Simulation summary

formula & symmetry & case & functional & remark & Hf-177 isotropic HFCC [MHz] & axial part (A∥ − A$_{iso}$)/2 of the ¹⁷⁷Hf hyperfine tensor [MHz] \\
\hline
HZO & Pc & (Ga$_{Hf}$–Sc$_{Hf}$) defect complex, polar orthorhombic phase, Hf and Zr in alternate (001) planes, charge -1, spin 1/2, about C1 symmetry, nucleus: Hf with 7 O at 2.03 to 2.26 Å, 3.75 Å from the atom with the most spin & r2SCAN on HSE06 geometries & this charge is never the stable one; the isotropic part lacks core polarization & -4.93 & 0.10 \\
o-hafnium oxide & Pca2$_1$ & Ta$_{Hf}$ center, charge 0, spin 1/2, about C1 symmetry, nucleus: Hf with 7 O at 2.04 to 2.26 Å, 3.38 Å from the atom with the most spin & PBEsol on HSE06 geometries & hardly checked against measurements for such a metal; the electron may be partly the host's own; the isotropic part lacks core polarization & 13.0 & -0.52 \\
zircon-type hafnium silicate & - & substitutional vanadium impurity at the Hf site, charge 0, spin 1/2, about D2d symmetry, nucleus: Hf with 8 O at 2.11 to 2.27 Å, 3.58 Å from the atom with the most spin, mean of 4 alike & DD-PBE0 on HSE06 geometries & hardly checked against measurements for such a metal; the isotropic part lacks core polarization & 1.32 & -0.16 \\